Q: What does PET-OMat-S+D3(BJ) (machine-learned potential) give for BiSbTe₃ (Cm) (Cm order with 56% unlike pairs)?
A: The formation enthalpy is -0.17 eV atom⁻¹.

Q: What does LDA give for Li2NbOsO6 (R3)?
A: The formation enthalpy is -2.27 eV atom⁻¹.

Q: What does SevenNet-l3i5 (machine-learned potential) give for scheelite-type sodium rhenate(VII)?
A: The formation enthalpy is -1.81 eV atom⁻¹.
In the lab, it shows a formation enthalpy of -1043.5 kJ/mol, or -1.8025 eV/atom.

Q: What does PBE give for Ni₃PtSi₄ (Pm)?
A: The formation enthalpy is -0.53 eV atom⁻¹.

Q: What does PET-MAD-S 1.6 (machine-learned potential) give for AsGa₄N₃ (P3m1)?
A: The formation enthalpy is -0.36 eV atom⁻¹.

Task: estimate the MS2 result for Hf₃O₈Sn (I2₁2₁2₁) (remark: doubtful: it includes the strain energy of another functional's geometry).
Answer: formation enthalpy -3.23 eV atom⁻¹

Q: What does PET-OMat-S (machine-learned potential) give for GaSeTeTl (R3m) (remark: doubtful: it includes the strain energy of another functional's geometry)?
A: The formation enthalpy is -0.22 eV atom⁻¹.

Task: estimate the MACE-MPA-0 (machine-learned potential) result for BInSb₂ (R3m).
Answer: formation enthalpy 0.37 eV atom⁻¹